DFT results

formula; space group; case; functional; remark; result
IrNb4Ru5; P-1, #2; neutral iridium-on-niobium antisite (12-fold site), 30-atom supercell, referenced to the pure elements; PET-OMAD-S (machine-learned potential); -; energy of formation 0.73 eV
CHf2N4Ti3(110) slab; I4mm, #107; film thickness 8.7 Å; rMS-RPBEl; -; density of electronic states g(E) within roughly 0.2 eV on either side of the Fermi level 0.339 states/eV per atom
Ca2MgNi2(100) slab; Immm, #71; film thickness 10.3 Å; r2SCAN; -; surface energy γ 0.98 J/m²
Al2Ga2P3Sb; Amm2, #38; substitutional tellurium impurity at the antimony site, 1 of 4 replaced; HSE06; -; "theoretical largest spacing between adjacent energy levels near the Fermi level 0.947 eV; theoretical energy gap between occupied and unoccupied states 0.000 eV"
Ga8P3As5; R3m; neutral As vacancy (site 1 of 5), 48-atom cell; LDA; doubtful; "total spin magnetic moment of the cell 0.260 Bohr magnetons; highest spin magnetic moment among all atomic sites 0.022 Bohr magnetons"
ScTaPd6; P4/mmm; -; PBEsol; -; density of electronic states g(E) within roughly 0.4 eV on either side of the Fermi level 0.485 states/eV per atom
GaLa2Rh(010) slab; P21/m, #11; film thickness 3.9 Å; r2SCAN; -; density of electronic states g(E) within roughly 0.2 eV on either side of the Fermi level 0.956 states/eV per atom
O4TiV(110) slab; Pmma, #51; film thickness 6.6 Å; WC; -; work function Φ 5.25 eV
Cu2K3NaP2; Pm, #6; -; r2SCAN; -; "theoretical largest spacing between adjacent energy levels near the Fermi level 1.185 eV; theoretical energy gap between occupied and unoccupied states 1.185 eV"
CaCu2GeSe4; I-42m, #121; -; PBEsol; -; compression modulus 55 GPa
PdGa3; Cmcm; (100) surface, 8.5 Å film; r2SCAN; -; "⟨d_NN⟩ 2.504 Å; slab thickness d between the centres of the outermost atoms 7.001 Å; smallest interatomic separation 2.446 Å"
PdSe(101) slab; P42/mmc, #131; film thickness 9.5 Å; r2SCAN; -; ionization energy 5.35 eV
Au3Pd2Sn2(010) slab; C2/m, #12; film thickness 8.7 Å; r2SCAN; -; theoretical bandgap energy 0.00 eV
GeS2; P42/nmc, #137; substitutional rhodium impurity at the germanium site, 1 of 8 replaced; rVV10; -; energy of substitution 1.57 eV
Ag2Ba4O(010) slab; P21/m, #11; film thickness 11.7 Å; HSE06; -; density of electronic states g(E) within roughly 0.2 eV on either side of the Fermi level 0.592 states/eV per atom
BaBiO4Sb; C2/m, #12; -; rev-vdW-DF2; -; "orientationally averaged effective hole mass (harmonic average) 1.362 mₑ; formation energy referenced to the C2/m phases of BaBi2O4 and BaSb2O4 -3.974 meV/atom"